Simulation summary

1. MgZnO2 (P3m1), -1.5% biaxial strain in the (0001) plane: mBJ hole effective mass (harmonic mean over directions) 1.469 m_0
2. Ge3 Pd1 Pt5 (Amm2): revPBE density of states within about 0.2 eV of the Fermi energy 0.214 states/eV per atom
3. Na2 O1 S1 (P31m), +2% isotropic strain within the (0001) plane: DFT (PBE) V/N 18.6 Å³/atom
4. Li2IrCd (F-43m), on the lattice of Li2IrGa: PET-OMAD-S (machine-learned potential) lowest optical phonon frequency at Γ (imaginary shown as negative) 202.9 cm⁻¹
5. L21 MnRu2Si: DFT (PBEsol) (remark: without LO-TO splitting) top zone-centre optical mode 308 cm⁻¹
6. Ge1 Ni1 Pd1 Si1 (Pm): SevenNet-0 (machine-learned potential) lowest optical phonon frequency at Γ (imaginary shown as negative) 79.33 cm⁻¹
7. bismuth antimonide (R3m), +1.5% isotropic strain within the (11-20) plane: PET-OMat-S (machine-learned potential) lowest optical phonon frequency at Γ (imaginary shown as negative) 99.62 cm⁻¹
8. Al1 C4 Nb6 Si1 (P-6m2): DFT (PBEsol) (remark: without LO-TO splitting) top zone-centre optical mode 674 cm⁻¹
9. ZnV2O6 (C2), +2.25% biaxial strain in the (001) plane: DFT (PBEsol) ΔE vs. the undeformed cell 3.457 meV atom⁻¹, avg. in-plane stress (+ = tension) 1.834 GPa
10. ordered Cd0.5Zn0.5O (P-4m2), in the unit cell of MgZnO2: hybrid DFT (HSE06) calculated minimum direct energy gap 1.579 eV
11. CsCl-type cesium bromide, at p = 4 GPa: PBEsol+D3 electron effective mass 0.45 m_0
12. Pb1 Sn1 Te2 (P4/mmm): WC V/N 32.2 Å³/atom
13. Al1 Ga4 In1 N6 (P3m1), under uniaxial strain of -1% in the [0001] direction: DFT (PBEsol) V/N 11.8 Å³/atom
14. NbWCN (Pmm2), -4.5% biaxial strain in the (010) plane: rev-vdW-DF2 calculated VBM–CBM gap 0.00 eV
15. Sr2TiNbO6 (P4/mmm): DFT (r2SCAN) density of states within about 0.2 eV of the Fermi energy 0.203 states/eV per atom
16. BaSrRu2O6 (Imm2): LAK (remark: doubtful: it includes the strain energy of another functional's geometry) E_f -2.11 eV atom⁻¹
17. NaInCu2O4 (Amm2): MACE-MPA-0 (machine-learned potential) lowest optical phonon frequency at Γ (imaginary shown as negative) -161.7 cm⁻¹
18. ordered GaAs0.75Sb0.25 (Cm), +1.5% isotropic strain within the (001) plane: PET-OMat-S (machine-learned potential) ΔE vs. the undeformed cell 3.700 meV atom⁻¹, avg. in-plane stress (+ = tension) 1.525 GPa
19. Al1 B3 N2 P2 (P3m1): DFT (PBEsol) hole effective mass (harmonic mean over directions) 0.386 m_0
20. Ni1 Pt1 W2 (Pmm2): DFT (PBEsol) V/N 14.1 Å³/atom
21. Ni1 Ta2 (Fm-3m), under uniaxial strain of +1.6% in the [001] direction: EAM (force field) ΔE vs. the undeformed cell -0.174 meV atom⁻¹, stress along the uniaxial loading direction (positive for tension) -0.277 GPa
22. double perovskite Ba2ScNbO6, +0.8% isotropic strain within the (001) plane: DFT (PBEsol) density 6.077 g/cm^3, mean NN distance 2.186 Å, shortest center-to-vertex distance in the Sc coordination polyhedron 2.091 Å, distance from Sc to its farthest first-shell neighbor 2.126 Å, out-of-plane strain ε⊥ for the (001) orientation -0.463 %
23. Ge1 Mg2 O6 Ti1 (R3), -2.4% isotropic strain within the (10-10) plane: DFT (PBE) (remark: doubtful) hole effective mass (harmonic mean over directions) 1.473 m_0
24. strontium selenogallate (Cccm): DFT (r2SCAN) V/N 27.2 Å³/atom
25. K1 Li1 O6 Ta2 (R3), at p = 3 GPa: DFT (PBE) calculated minimum direct energy gap 2.893 eV
26. Hf2 N2 S1 (P63/mmc), -4.5% isotropic strain within the (0001) plane: DFT (PBE) hole effective mass (harmonic mean over directions) 0.429 m_0
27. titanium orthosilicate (C2), +1.5% isotropic strain within the (001) plane: DFT (PBEsol) V/N 20.8 Å³/atom
28. BiFeO3 (Pm-3m): PW91 net magnetic moment μ 0.53 μ_B/atom; vs experimental value: BiFeO3 (perovskite): saturation moment per atom 0.01 μB (in a saturating field, 5 K, weak ferromagnetism of canted antiferromagnet, epitaxial film, SQUID magnetometry)
29. Al2 As7 B3 Ga2 (I-4m2), under uniaxial strain of -2.4% in the [100] direction: PET-MAD-S 1.6 (machine-learned potential) V/N 18.4 Å³/atom
30. ordered Mo0.5W0.5N (P-6m2), P-6m2 chemical order, 8% hetero-pairs: WC density of states within about 0.4 eV of the Fermi energy 0.562 states/eV per atom
31. B2 iron monosilicide: MACE-MPA-0 (machine-learned potential) ΔE relative to P213 -11.31 meV atom⁻¹
32. O1 Se1 Tl1 Y1 (Pmm2), +0.8% isotropic strain within the (010) plane: PET-MAD-S 1.6 (machine-learned potential) (remark: doubtful: it relaxed to a cell whose proportions differ from the given one's by over 8%) V/N 28.8 Å³/atom